Calculated properties

crystal; symmetry; case; functional; result
Au2B2S3Se; C2; holes; HSE06+SOC; "300 K Seebeck coefficient when doped to 1e+18 carriers per cubic centimeter 432 μV K⁻¹; 300 K Seebeck coefficient when doped to 1e+19 carriers per cubic centimeter 240 μV K⁻¹; 300 K Seebeck coefficient when doped to 1e+20 carriers per cubic centimeter 95 μV K⁻¹; 300 K Seebeck coefficient when doped to 1e+21 carriers per cubic centimeter 62 μV K⁻¹"
MnO8Sn2Sr2; C2/m; calculated at 300 K; r2SCAN+U; "wavenumber below which modes carry 50% of the heat in a polycrystal with 100 nm grains 75 cm⁻¹; wavenumber below which modes carry 90% of the heat in a polycrystal with 100 nm grains 181 cm⁻¹"
As4IKO6; P6/mmm; -; r2SCAN+rVV10; theoretical bandgap energy 3.03 eV
Hg2P4SiSn; I-4; electrons; HSE06+SOC; "900 K Seebeck coefficient when doped to 1e+18 carriers per cubic centimeter -360 μV K⁻¹; 900 K Seebeck coefficient when doped to 1e+19 carriers per cubic centimeter -193 μV K⁻¹; 900 K Seebeck coefficient when doped to 1e+20 carriers per cubic centimeter -130 μV K⁻¹"
CaIn2O4; Fd-3m; calculated at 300 K; r2SCAN meta-GGA; "wavenumber below which modes carry 50% of the heat in a polycrystal with 100 nm grains 74 cm⁻¹; wavenumber below which modes carry 90% of the heat in a polycrystal with 100 nm grains 219 cm⁻¹"
GeO6V2; P-1; calculated at 600 K; r2SCAN+U; "lattice thermal conductivity 6.6 W m⁻¹ K⁻¹; lattice thermal conductivity without isotope scattering 6.6 W m⁻¹ K⁻¹; lattice thermal conductivity including grain-boundary scattering (100 nm grains) 5.3 W m⁻¹ K⁻¹; thermal diffusivity α (lattice only) 1.8 mm²/s; C_V per unit volume 3.64 MJ/(m³ K); C_v-weighted anharmonic phonon linewidth as % of frequency 4.4"
Ag3GaO8P2; C2/m; electrons; HSE06+SOC; "maximum PF/τ at 300 K 3.0 ×10¹⁰ W/(m K² s); maximum PF/τ at 600 K 8.1 ×10¹⁰ W/(m K² s); maximum PF/τ at 900 K 14 ×10¹⁰ W/(m K² s)"
Ba2YScS5; Cmc21; -; r2SCAN+rVV10 and r2SCAN; "highest thickness-shear piezoelectric coupling K² 1.6 %; maximum effective transverse piezoelectric stress constant of a clamped thin film 0.13 C/m2; highest piezoelectric harvester figure of merit 0.15 GPa"